* clean TiN(100) surface, inhibitor layer of trichloro(propyl)silane (bound by Si(nPr)Cl3 → SiC3H7Cl2* + Cl*), 1.78 nm² supercell, coverage of 0.6 molecules/nm²: r2SCAN+rVV10 (remark: its electronic state is in doubt) surface coverage θ from the molecules' van der Waals radii 0.28, widest opening diameter 9.7 Å, average adsorbate height above the surface (to the top atom of each molecule) 5.3 Å
* clean Cu(111), inhibitor layer of pyridine (bound by pyridine → C5H4N* + ½ H2), 1.48 nm² supercell, coverage of 0.7 molecules/nm²: r2SCAN+rVV10 surface coverage θ from the molecules' van der Waals radii 0.14, widest opening diameter 9.8 Å, average adsorbate height above the surface (to the top atom of each molecule) 5.2 Å
* amorphous HfO2 with 6.7 OH per 100 Å² of surface, inhibitor layer of trimethoxy(propyl)silane (bound by Si(nPr)(OMe)3 + H* → SiC5H13O2* + CH4O), 1.19 nm² supercell, coverage of 0.8 molecules/nm²: r2SCAN+rVV10 (remark: one patch of a glass that a learned potential made) surface coverage θ from the molecules' van der Waals radii 0.42, widest opening diameter 6.3 Å, average adsorbate height above the surface (to the top atom of each molecule) 3.0 Å
* methyl-terminated amorphous SiO2 with residual OH (2.8 Si-CH3 and 1.4 OH per nm²), a model of SiOCH, full inhibitor layer of octylphosphonic acid (bound by OctPO3H2 + OH* → PC8H18O3* + H2O), 1.45 nm² supercell, coverage of 0.7 molecules/nm²: r2SCAN+rVV10 (remark: another form might fill its gaps; one patch of a glass that a learned potential made; the slab may have a lower form) surface coverage θ from the molecules' van der Waals radii 0.41, widest opening diameter 6.8 Å, average adsorbate height above the surface (to the top atom of each molecule) 3.7 Å